According to DFT-r2SCAN, GaC<sub>3</sub>H<sub>7</sub>S<sub>2</sub> in P-1, no. 2 has a r2SCAN E<sub>g</sub> w/o SOC of 3.72 eV.

At the DFT-r2SCAN level, silver chromium disulfide in R-3m, no. 166 shows a VB1–VB2 splitting in the spin channel of the VBM of 0.00 eV.

According to r2SCAN shifted to the HSE06 gap, strontium magnesium molybdate in C2/m, no. 12 has a photon energy hν at the 1 per micron onset of direct absorption of 3.81 eV, a calculated absorption edge offset above E<sub>g</sub> of 0.27 eV, a photon energy hν at the 10 per micron onset of direct absorption of 4.16 eV, a linear absorption coefficient (direct transitions, 589 nm) of 0.00 per μm and an ideal solar cell efficiency η (thickness L = 0.5 μm, direct absorption) of 0.4 %.

According to DFT-r2SCAN, Ra2BiCmO6 in C2/m has an average Bader charge of Ra of 1.62 e, an average Bader charge of Bi of 2.52 e, a Bader partial charge averaged over Cm sites of 2.10 e and an average Bader charge of O of -1.31 e.